HISS predicts that the cubic Mn<sub>2</sub>FeSn (110) surface [F-43m] (t<sub>film</sub> = 4.2 Å) (remark: doubtful: it includes the strain energy of another functional's geometry) has a surface energy of 0.31 J/m².

DFT-r2SCAN gives the tetragonal RuZn<sub>4</sub> (110) surface [I4/m] (t<sub>film</sub> = 8.8 Å) a density of states within about 0.2 eV of the Fermi level of 0.291 states/eV per atom.

DFT-r2SCAN gives FeCo6Ga3 [P21/m] a formation energy of -0.17 eV per atom.

DFT-HSE06 gives a rhodium substitutional on iron in trigonal ordered K<sub>1.5</sub>Na<sub>0.5</sub>FeO<sub>4</sub> [P-3m1] (1 in every 6 substituted) (remark: doubtful: the run may have ended in a false, metastable or unconverged electronic or spin state) a calculated widest gap near the Fermi level of 1.632 eV, a calculated gap between filled and empty levels of 1.632 eV and a net spin moment of the cell of 9 μB.

DFT-r2SCAN gives tetragonal CaPt<sub>2</sub>AlSi [P4/nmm] a lattice constant a of 4.163 Å, a lattice constant c of 10.35 Å, a density of 8.987 g/cm³, a mean distance to the nearest neighbour of 2.595 Å and a shortest distance between two atoms of 2.400 Å.

r2SCAN+rVV10 gives an iron substitutional on bismuth (3-fold site) in laitakarite (Bi<sub>4</sub>Se<sub>3</sub>) (6.25% Fe doping) (remark: doubtful: the moment doesn't fit the electron count, so bands are partly filled on this k-mesh) a net spin moment of the cell of 3.445 μB and a largest spin moment on one atom of 3.409 μB.

DFT-HSE06 predicts that rhombohedral Ge<sub>5</sub>Si<sub>4</sub>C [R3m] (remark: doubtful: it includes the strain energy of another functional's geometry) has a formation energy of 0.30 eV per atom.

HSEsol gives the (001) surface of La2PdAs [Cmcm] (8.7 Å film) a density of states within about 0.2 eV of the Fermi level of 0.669 states/eV per atom.

DFT-PBEsol gives Nb2AlCo5 [C222] a formation energy of -0.21 eV per atom.

vdW-DF3-opt2 predicts that the monoclinic Al<sub>2</sub>Si<sub>2</sub>O<sub>7</sub> (010) surface [C2/m] (t<sub>film</sub> = 12.2 Å) (remark: doubtful: it includes the strain energy of another functional's geometry) has a surface energy of 1.45 J/m².

DFT-r2SCAN gives triclinic ordered PdSe<sub>0.25</sub>S<sub>0.75</sub> [P-1] an energy of mixing from PdSe and PdS in the P42/m structure of 3.797 meV/atom.

DFT-r2SCAN predicts that the monoclinic Zr<sub>2</sub>CoGa (010) surface [P2<sub>1</sub>/m] (t<sub>film</sub> = 5.6 Å) has a density of states within about 0.2 eV of the Fermi level of 0.992 states/eV per atom.

DFT-HSE06 predicts that CaHfSb2 [R-3m] has a calculated band gap of 0.00 eV.

HISS predicts that the monoclinic MgLa<sub>2</sub>Y (100) surface [C2/m] (t<sub>film</sub> = 5.2 Å) (remark: doubtful: it includes the strain energy of another functional's geometry) has a surface energy of 0.79 J/m².

r2SCAN+rVV10 gives the (10-10) surface of RhNiP [P-62m] (10.2 Å film) a surface energy of 2.00 J/m².

MACE-MPA-0 (machine-learned potential) gives tetragonal AgZn<sub>2</sub>BO<sub>4</sub> [I-42m] a volume of 10.9 Å³ per atom.

RS-DDH predicts that N substituting for O (site 1 of 3) in USeO5 [P21/m] (1 in 20) has a calculated widest gap near the Fermi level of 3.626 eV, a calculated gap between filled and empty levels of 3.626 eV, a net spin moment of the cell of 1 μB and a largest spin moment on one atom of 0.605 μB.

DFT (LDA) gives a neutral Te vacancy (next to 3 Sb) in a sheet of ScSbSe2Te (30-atom cell) (remark: doubtful) an ionization potential of 5.13 eV.

N12-SX predicts that the trigonal Na<sub>2</sub>CdSTe (11-20) surface [P3m1] (t<sub>film</sub> = 9.1 Å) has an electron affinity of 2.30 eV.

DFT-PBEsol gives neutral interstitial oxygen in tetragonal Sr<sub>2</sub>MgAu<sub>4</sub>Ge<sub>3</sub> [P-4m2] (30-atom supercell, referenced to the pure elements) a formation energy of -2.70 eV.

DFT-PBEsol predicts that tetragonal ordered AlZrTe<sub>0.75</sub>Se<sub>0.25</sub> [I4mm] has a formation energy of -0.32 eV per atom.

DFT-PBEsol predicts that a neutral vacancy on the tungsten sublattice in cubic WIr<sub>7</sub> [Fm-3m] (simulation box of 32 atoms) has a density of states within about 0.4 eV of the Fermi level of 0.795 states/eV per atom.

DFT-PBEsol gives a neutral oxygen self-interstitial in monoclinic Rb<sub>2</sub>Ti<sub>6</sub>O<sub>13</sub> (rubidium hexatitanate) [C2/m] (42-atom supercell, referenced to the pure elements) a formation energy of 0.73 eV.

DFT-r2SCAN predicts that monoclinic CaPbSn<sub>2</sub>Te<sub>3</sub>S [C2/m] has a mean distance from Te to its 6 nearest neighbours of 3.159 Å and a mean distance from S to its 6 nearest neighbours of 3.160 Å.